Simulation summary

1. CsCdAlP2 [C2/m]: WC theoretical bandgap 1.0 eV
2. NbPtCu4 [F-43m]: SG4 theoretical bandgap 0.0 eV
3. TiZnCd2In3 [C2/m]: HSE06 theoretical bandgap 0.0 eV
4. Co6Mg3Al2Si [Immm], at 4.5 GPa: HSEsol theoretical bandgap 0.0 eV
5. ordered In0.5Ga1.5Sb1.5As3.5 [R3m]: HISS theoretical bandgap 0.0 eV
6. CdGePAs [Cc]: Hartree-Fock theoretical bandgap 7.1 eV
7. Sr2CaSe3 [Cmcm]: HSEsol theoretical bandgap 2.5 eV
8. Ba2HfO4 [I4/mmm]: LDA theoretical bandgap 3.3 eV
9. W2Ir3Ru3 [P-3m1]: HSE06 theoretical bandgap 0.0 eV
10. Na3PO4 [I-42m]: OFR2 theoretical bandgap 3.9 eV
11. Sr2AgHgBi2 [P3m1], (0001) plane strained biaxially by +0.75%: r²SCAN+rVV10+SOC theoretical bandgap 0.0 eV
12. BaCu2O2 [I41/amd], +1% uniaxial deformation along [001]: r²SCAN theoretical bandgap 1.7 eV
13. C10H14FeN4O12 [P-1], at 4 GPa: B1WC theoretical bandgap 1.5 eV
14. Mg2ZrCu [I4/mmm]: HSE06 theoretical bandgap 0.0 eV
15. FeRh4CuGa2 [P4/mmm]: r²SCAN theoretical bandgap 0.0 eV
16. XeF4 [I4/m], at 8 GPa: DD-r²SCANH theoretical bandgap 6.5 eV